clean (110) surface of tantalum, surface Ta atom (bonded to 10 Ta, and to F and S of the adsorbate; level with the adsorbate-free surface's top heavy atom; one of 2 alike) beside reacted SF6 (split into FS (on Ta) and 5 × F (on Ta)), adsorbate coverage of 0.81 per nm² by r2SCAN+rVV10 (remark: other products may be lower) -> shortest Ta–Ta bond 2.75 Å, length of the longest tantalum–tantalum bond 3.67 Å, Ta(surface)-F(adsorbate) bond distance 2.21 Å, Ta(surface)-S(adsorbate) bond distance 2.36 Å